- GeLu$_4$O$_{14}$Sn$_3$ (R$\bar{3}$m): PBEsol electron band mass 0.31 m_0
- In$_2$O$_7$Si$_2$ (Fd$\bar{3}$m): PBEsol electron band mass 0.27 m_0
- r-BN, +3% shear strain between [1-100] and [11-20]: GFN1-xTB (tight binding) (remark: doubtful) electron band mass 1.09 m_0
- GaO$_6$Y$_3$ (Cmc2$_1$): r²SCAN electron band mass 0.48 m_0